DFT results

Zr diffusion along the coincidence interface of Cu(111) with N-terminated WC-type TaN(0001), matched at 4:3 surface cells, rotated by 30°, TaN strained by -0.6% and -0.6% / r²SCAN (remark: this method missed its lab check; an idealized interface; may depend on the cell's width) / energy barrier for migration along [-101] of the pair formed by Zr on a Cu site and a Cu vacancy 1.51 eV / energy barrier for migration along [1-21] of the pair formed by Zr on a Cu site and a Cu vacancy 1.51 eV